| formula | space group | system | method | remark | result | experimental value |
|---|---|---|---|---|---|---|
| BaGeO3 | P212121 | (100) surface, 4.6 Å film | DFT-HSE06 | - | theoretical lowest direct bandgap 5.532 eV | - |
| orthorhombic BaAu$_2$SiSe$_4$(001) surface | I222, orthorhombic | 8.2 Å thick layer | DFT-HSE06 | - | theoretical lowest direct bandgap 2.553 eV | - |
| cubic Ca$_2$RuH$_6$(111) surface | Fm$\bar{3}$m, cubic | 4.1 Å thick layer | DFT-HSE06 | - | theoretical lowest direct bandgap 3.803 eV | - |
| monoclinic Sc$_2$InGa$_2$N$_5$(100) surface | C2/m, monoclinic | 10.4 Å thick layer | DFT (LDA) | - | theoretical lowest direct bandgap 0.508 eV | - |
| Ba1 F6 Sn1 (001) surface | Fm-3m | film 13.6 angstroms in thickness | DFT-PBEsol | - | theoretical lowest direct bandgap 5.197 eV | - |
| trigonal InGeS$_3$ | P$\bar{3}$1m, trigonal | - | PBEsol+D3(BJ) | - | theoretical lowest direct bandgap 1.694 eV | - |
| Mg2Cd3Se2Te3 | Imm2 | (100) surface, 8.9 Å film | HISS | doubtful: the cells may differ in a second way, such as a distortion that only some of them made, so their differences needn't come from the stated change | theoretical lowest direct bandgap 2.661 eV | - |
| cubic TiMnCoGe | F$\bar{4}$3m, cubic | - | DFT-HSE06 | - | theoretical lowest direct bandgap 1.506 eV | - |
| orthorhombic KP | P2$_1$2$_1$2$_1$, orthorhombic | - | DFT-HSE06 | - | theoretical lowest direct bandgap 1.786 eV | - |
| orthorhombic Cd$_3$STe$_2$(010) surface | Imm2, orthorhombic | 13.3 Å thick layer | DFT-HSE06 | - | theoretical lowest direct bandgap 1.864 eV | - |
| scheelite-type LuVO$_4$(101) surface | - | 9.0 Å thick layer | HISS | - | theoretical lowest direct bandgap 5.453 eV | bulk LuVO4 (I41/amd): band gap = 3.8 eV (single crystal) |
| orthorhombic Cu$_2$HgGeS$_2$Te$_2$(110) surface | Fmm2, orthorhombic | 14.5 Å thick layer | DFT (LDA) | doubtful: the cells may differ in a second way, such as a distortion that only some of them made, so their differences needn't come from the stated change | theoretical lowest direct bandgap 0.228 eV | - |
| rhombohedral MgCd$_2$Zn$_2$Se$_5$(11$\bar{2}$0) surface | R3m, rhombohedral | 4.1 Å thick layer | DFT-HSE06 | - | theoretical lowest direct bandgap 3.175 eV | - |
| tetragonal In$_2$GaAl$_2$Sb$_5$(100) surface | I$\bar{4}$m2, tetragonal | 4.5 Å thick layer | DFT-HSE06 | - | theoretical lowest direct bandgap 1.480 eV | - |
| K4ZnSb2 | R-3m | (11-20) surface, 11.9 Å film | DFT-HSE06 | - | theoretical lowest direct bandgap 1.165 eV | - |
| rhombohedral SnHgSe$_2$ | R3m, rhombohedral | freestanding sheet, thickness of 2 layers | DFT-HSE06 | - | theoretical lowest direct bandgap 0.412 eV | - |
| rhombohedral LuSF(11$\bar{2}$0) surface | R$\bar{3}$m, rhombohedral | 5.8 Å thick layer | DFT-HSE06 | - | theoretical lowest direct bandgap 3.423 eV | - |
| GaAl4N2As3 | R3m | (11-20) surface, 3.7 Å film | DFT-HSE06 | doubtful: the cells may differ in a second way, such as a distortion that only some of them made, so their differences needn't come from the stated change | theoretical lowest direct bandgap 2.571 eV | - |
| SbSeO | C2 | sheet, 4 layers | rev-vdW-DF2 | - | theoretical lowest direct bandgap 1.094 eV | - |
| ilmenite-type SnTiO$_3$ | R$\bar{3}$, rhombohedral | freestanding sheet, 1-layer | DFT (LDA) | - | theoretical lowest direct bandgap 2.344 eV | - |
| trigonal GaBAs$_2$(11$\bar{2}$0) surface | P3m1, trigonal | 14.6 Å thick layer | DFT-HSE06 | - | theoretical lowest direct bandgap 1.280 eV | - |
| RbLiZnO2 | C2/m | (110) surface, 12.7 Å film | DFT-HSE06 | - | theoretical lowest direct bandgap 2.913 eV | - |
| tetragonal Cs$_5$AuBr$_4$ | I4/mmm, tetragonal | - | HSE12 | - | theoretical lowest direct bandgap 3.471 eV; hole effective mass m$_h$* harmonically averaged over directions 0.932 m0 | - |
| orthorhombic BaSrCdAs$_2$(100) surface | Cmc2$_1$, orthorhombic | 4.5 Å thick layer | HSEsol | - | theoretical lowest direct bandgap 1.399 eV | - |